Computed values

| Formula | Space group | System | Functional | Remark | Result |
|---|---|---|---|---|---|
| 2H-molybdenum disulphide | - | H-Nb pair (H_{i}–Nb_{Mo}), 2H polytype, at the measured lattice, charge 0, atom: Nb with 6 S at 2.42 to 2.46 Å, part of the defect | HSE06 ΔSCF on r²SCAN geometries | such values missed their lab check, which had only other elements | Nb 3d binding energy minus that of niobium substituting for molybdenum in charge state -1 0.50 eV |
| gas-phase reaction MoH2Cp2 + Si(OCH3)(OSiH3)3 → MoH(CH3O)Cp2 + SiH(OSiH3)3 | - | second reactant: a molecular model of a methoxy group; surface modeled: silica | transition-state theory with Eckart tunneling on r²SCAN-D4//ωB97X-D3(BJ) | not checked against measurements | base-10 logarithm of the limiting high-pressure rate constant k_∞ in cm³ molecule⁻¹ s⁻¹ at 100 °C -42.4; base-10 logarithm of the limiting high-pressure rate constant k_∞ in cm³ molecule⁻¹ s⁻¹ at 200 °C -37.1; base-10 logarithm of the limiting high-pressure rate constant k_∞ in cm³ molecule⁻¹ s⁻¹ at 300 °C -33.7; base-10 logarithm of the limiting high-pressure rate constant k_∞ in cm³ molecule⁻¹ s⁻¹ at 400 °C -31.2 |
| amorphous indium-zinc oxide (2:1 In:Zn) | - | In atom (with a share of the trapped electrons; neighbours O at 2.13, 2.18 and 2.23 Å; H at 2.41 Å; nearest metal Zn at 2.83 Å; 1.41 Å from the defect) at an O vacancy with one H 2.8 Å away (charge -1; as H on metal; the missing O was bonded to 3 In; the metals nearest to the vacant site are In at 1.4 Å, Zn at 2.0 Å, Zn at 2.4 Å, In at 2.5 Å and Zn at 3.2 Å) | DFT (r2SCAN) | not checked against measurements; a learned potential made the glass; the structure isn't a minimum in HSE06; it may ionize in a larger cell; metals trap two of the electrons, and in HSE06 such forms are almost never as stable as charge +1; without the cell's charged background, about 0.2 eV higher per unit of positive charge; with the core hole its sign may differ | In 1s XPS binding energy shift (initial-state approximation) referenced to the mean of all In sites in the defect-free film 0.53 eV; In 1s BE shift (initial state only, same atom, defective minus pristine) 0.62 eV |
| (Mg, Sb) co-doped rutile TiO2 with 2 Mg and 4 Sb on Ti sites in 12 formula units | - | lowest arrangement found, stress-free, space group Pmmn | r²SCAN+rVV10 | not checked against measurements | maximum displacement of oxygen atoms from their ideal sites 0.09 Å |
| cubic-derived (Fm-3m) ZrO2 (100) film with 6 layers of metal ions and vacuum on both sides | - | with 2 H2O taken up on each face per 26 Å² cell | LDA on r²SCAN+rVV10 geometries | not checked against measurements; the film left that phase as it relaxed, and what it became depends on the search | surface excess energy per unit area relative to the parent crystal and gaseous H2O at 0 K, averaged over both sides -0.848 J m-2; relative energy (references: bulk monoclinic P21/c and free H2O, 0 K) -132.6 meV per cation |
| P-3m1 hexagonal La2O3 (10-11) film, free-standing, 6 cation layers | - | indexed on a 3.9 × 3.9 × 6.1 Å cell, 2×1 cell, with 3 HF taken up on each face per 55 Å² cell | r²SCAN+rVV10 | not checked against measurements; sensitive to the arrangement of H; the k-mesh can miss a band edge | mean IE of the two faces 6.25 eV; electron affinity referenced to the mean vacuum level of the two surfaces 1.94 eV; calculated energy gap (counting any surface states) 4.31 eV |
| gas-phase dissociative electron attachment e⁻ + VCp(OH) → VCp + OH⁻ | - | - | PBE0-D3(BJ)//ωB97X-D3(BJ) | not checked against measurements | reaction threshold energy from thermochemistry at 0 K 3.71 eV |
| aqueous cleavage of the Si-O bond of Si(OH)3-OC2H5 (a cluster model of deposited SiO2) by HF with H3O⁺ | - | 3 further explicit waters, etchant at 1 mol/L, its parts already together, an alternative to the lowest path found, associative path | r²SCAN-D4/SMD//B3LYP-D4 | this method missed its lab check | effective activation Gibbs energy at 25 °C (maximum rise above the lowest preceding minimum, reactants included) 61.1 kJ/mol |
| amorphous multicomponent oxide with In, Ga and Zn cations in a mole ratio of 1:3:6 | - | Zn atom (neighbours O at 2.01, 2.02, 2.04 and 2.07 Å; H at 1.69 Å; nearest metal Ga at 2.76 Å; 1.69 Å from the defect) at interstitial H (charge -1; as H on metal; nearest metals Zn at 1.7 Å, Ga at 1.7 Å, Zn at 2.5 Å, Zn at 2.9 Å and Zn at 3.1 Å) | LAK ΔSCF on r²SCAN geometries | not checked against measurements; a learned potential made the glass; usually not the lowest form at this charge; without the cell's charged background, about 0.2 eV higher per unit of positive charge | ΔE_B(Zn 2p) with respect to the pristine-film Zn average -0.30 eV |
| rutile TiO2 | P42/mnm | Os on Ti's site, charge -1, spin 1/2, about C2h symmetry, nucleus: Ti with 6 O at 1.93 to 2.03 Å, 3.58 Å from the atom with the most spin, mean of 4 alike | DD-PBE0 on HSE06 geometries | not checked against measurements | ⁴⁷Ti quadrupolar coupling constant -19.3 MHz |
| Cu | Fm-3m | ordered alloy with Mn on 1 of 16 Cu sites, neutral Cu15Mn cell of symmetry Im-3m, in tension along [110], other stresses relaxed | DFT (r2SCAN) | - | true tensile stress at 1% strain 1.37 GPa; true tensile stress at 2.5% strain 3.00 GPa; true tensile stress at 5% strain 4.63 GPa; true tensile stress at 6.2% strain 4.93 GPa; true tensile stress at 6.9% strain 4.96 GPa; true tensile stress at 7.5% strain 4.97 GPa |
| niobium | Im-3m, #229 | Cl_{i} migration, under 1 bar each of HCl and H2, as if the solution stayed dilute and no compound formed | r²SCAN+rVV10 + harmonic transition-state theory on rescaled r²SCAN geometries and vibrations | not checked against measurements | log10 permeability in atoms/(m·s) at 100 °C -17.8; log10 permeability in atoms/(m·s) at 400 °C -2.3; log10 permeability in atoms/(m·s) at 800 °C 5.0 |